{"formula": "low-density a-InGaZnO4 model with ρ = 5.24 g·cm⁻³", "case": "O atom (of a hydroxyl; neighbours Zn at 2.08 Å (which has 4 O), In at 2.21 Å (6 O), In at 2.47 Å (6 O); H at 0.976 Å; 0.98 Å from the defect) at an O vacancy holding two H (charge +2; as one H on metal and a hydroxyl; the missing O was bonded to 1 In, 1 Ga and 1 Zn; nearest metals Ga at 1.6 Å, Zn at 2.0 Å, Zn at 3.0 Å, In at 3.0 Å and In at 3.6 Å)", "xc": "HSE06 on r2SCAN geometries", "remark": "such values missed their lab check; a learned potential made the glass", "quadrupole coupling C_Q of ¹⁷O [MHz]": -5.38, "field-gradient asymmetry η": 0.75}